Computed values

At the GGA-PBEsol level, the coherent interface of Cu(111) with Ru(0001) (surface cell ratio 1:1, misorientation 0°, Ru strain ε1 = -6.5%, ε2 = -6.5%) (remark: the same calculation in r2SCAN missed its lab check; an idealized interface; the partner is strained, as a thick film wouldn't be; a lower structure may exist; the partner has distorted; its electronic or magnetic state is unsure) shows a work of adhesion, Wad of 3.89 J/m^2.

According to r²SCAN, the metal stack of fcc Ir(111), 4 atomic planes of hexagonal close-packed Re(0001), and fcc Ir(111) (aligned leads, parallel close-packed directions, layers given bottom to top and strained no more than 1%) (remark: this method missed its lab check; an idealized interface) has an adhesion energy between the rhenium layer and the upper iridium of 6.12 J/m^2.

According to RPBE, the Al-terminated θ-CuAl2(110) / 11 atomic planes of Ta-terminated rock-salt TaN(111) / Al-terminated θ-CuAl2(110) junction (bottom-to-top order, 3:7:3 commensurate interface supercell (surface cells per layer), max. strain 2.1%, layer-to-layer twist of close-packed rows 17°, then 17°) (remark: the same calculation in r2SCAN missed its lab check; an idealized interface; a lower structure may exist) has a W_adh of the upper CuAl2 on TaN of 3.06 J/m^2.

At the r²SCAN level, the L12 Al3Sc(111) / 1 atomic plane of rock-salt TiN(001) / L12 Al3Sc(111) junction (bottom/middle/top, coincidence cell of 3:10:3 surface cells, strained by ≤ 2.3%, parallel close-packed rows, top and bottom leads aligned) (remark: this method missed its lab check; an idealized interface) shows a W_adh of the upper Al3Sc on TiN of 1.65 J/m^2.

According to r²SCAN, the C11b MoSi2(110) / Si-terminated fluorite NiSi2(111) junction (listed bottom to top, 3:4 surface-cell match, strain ≤ 1.5%, close-packed rows parallel) (remark: this method missed its lab check; an idealized interface; a lower structure may exist) has a work of adhesion of NiSi2 on MoSi2 of 2.10 J/m^2.

At the GGA-PBEsol level, the hcp Ti(0001) / Si-terminated fluorite CoSi2(111) junction (listed bottom to top, common cell with 12:7 surface unit cells, peak strain 1.1%, successive crystals' close-packed directions rotated 11°) (remark: the same calculation in r2SCAN missed its lab check; an idealized interface) shows a W_adh, CoSi2 on Ti of 4.10 J/m^2.

According to RPBE, the junction between (0001)-oriented hcp Ru and (111)-oriented fcc Ir (the lowest in energy of 3 small samples, listed from the bottom up, strained by up to 0.3%, close-packed rows parallel, with about 50% of the atoms exchanged at random between the two interfacial planes) (remark: the same calculation in r2SCAN missed its lab check; the mixing is imposed, and needn't be stable) has a work of adhesion between Ru (bottom) and Ir (top), including the demixing energy of 4.77 J/m^2.

At the RPBE level, the RuSi(110)/TaN(111)/RuSi(110) sandwich with CsCl-type RuSi and 7 atomic planes of Ta-terminated rock-salt TaN (bottom-to-top order, 8:11:8 commensurate interface supercell (surface cells per layer), max. strain 3.6%, layer-to-layer twist of close-packed rows 8°, then 8°) (remark: the same calculation in r2SCAN missed its lab check; an idealized interface) shows a W_adh of the upper RuSi on TaN of 3.56 J/m^2.

According to GGA-PBEsol, the fcc Rh(111) / 1 atomic plane of hcp Ti(0001) / fcc Rh(111) junction (layers named in order from the bottom, domain matching 16:13:16 in surface cells, strain within 1%, close-packed rows offset in azimuth by 14° then 14° relative to the preceding layer, one lead twinned relative to the other) (remark: the same calculation in r2SCAN missed its lab check; an idealized interface) has an adhesion energy between the titanium layer and the upper rhodium of 5.91 J/m^2.

At the RPBE level, 7 atomic planes of N-terminated cubic (rock-salt) TaN(111) sandwiched between two fcc Al(111) electrodes (written from the bottom layer up, lattice-matched with 16:13:16 surface cells, strains up to 0.5%, close-packed rows misoriented by 14° at the lower interface and 14° at the upper, upper lead in the same crystal orientation as the lower) (remark: the same calculation in r2SCAN missed its lab check; an idealized interface) shows a work of adhesion Wad of the interface between TaN and the top Al layer of 0.95 J/m^2.

According to RPBE, the Ta-terminated rock-salt TaN(111) / bcc Mo(110) junction (listed bottom to top, common cell with 5:6 surface unit cells, peak strain 0.7%, successive crystals' close-packed directions rotated 19°) (remark: the same calculation in r2SCAN missed its lab check; an idealized interface) has a work of adhesion (W_adh) between the lower TaN slab and the upper molybdenum slab of 4.55 J/m^2.

At the RPBE level, the Mo (bcc)/Rh (fcc) heterojunction with (110)/(111) interface planes (listed bottom to top, common cell with 9:11 surface unit cells, peak strain 2.2%, successive crystals' close-packed directions rotated 5°) (remark: the same calculation in r2SCAN missed its lab check; an idealized interface) shows a work of adhesion between the lower Mo and the upper Rh of 4.33 J/m^2.